Calculated properties

crystal; symmetry; case; functional; result
AgZn3; Pm-3m; -; DFT-r2SCAN; net spin moment 0.00 μB per atom
Zr3TiBe2B6; No. 191; -; DFT-r2SCAN; "shear modulus μ 205 GPa; tensile modulus 462 GPa"
CsRb5BaSi8O20; No. 6; -; DFT-r2SCAN; "volumetric mass density 3.38 g/cc; energy above the convex hull of competing phases 42 meV per atom; cohesive energy per atom 5.67 eV per atom"
Be3TeS2; No. 36; -; r²SCAN+rVV10; net spin moment 0.00 μB per atom
AgCd2Te2I; No. 36; -; DFT-r2SCAN; ΔE_f -0.48 eV per atom
CuTa3O8; No. 14; temperature: 300; DFT-r2SCAN; "maximum directional lattice thermal conductivity at 300 K from the Boltzmann transport equation with r2SCAN 5.71 W/(m·K); average lattice thermal conductivity κ_L at 300 K without isotope scattering (Boltzmann transport equation, r2SCAN) 4.70 W/(m·K); proportion of heat-carrying phonon scattering due to four-phonon interactions in an r2SCAN BTE calculation at 300 K 9.6 %; phonon mean-free-path at a normalised accumulated thermal conductivity of 0.5 at 300 K (Peierls–Boltzmann equation, r²SCAN) 15.7 nm; a-axis lattice thermal conductivity at 300 K (r2SCAN, phonon BTE) 2.96 W/(m·K); lattice thermal conductivity along the b axis at 300 K (BTE, r2SCAN) 5.42 W/(m·K)"
BaCa2MgCd5AsP5; No. 8; -; DFT-HSE06; "calculated direct gap E_g^dir 1.56 eV; calculated band-gap energy (incl. SOC) 1.52 eV"
Nb3Mo2Tc3; No. 47; -; DFT-r2SCAN; r2SCAN resistivity of a square wire of width 8 nm at 300 K 18.4 μΩ-cm
Ta6O(001) slab; No. 12; -; DFT-r2SCAN; γ_surf 2.40 J m⁻²
anatase HfO2; I41/amd; -; DFT-HSE06; net spin moment 0.00 μB per atom
Cs6Cr7Te10; No. 38; -; DFT-r2SCAN; "shear modulus μ 8 GPa; tensile modulus 20 GPa"
Pd5InAs(112) slab; No. 123; -; DFT-r2SCAN; vacuum work function 4.73 eV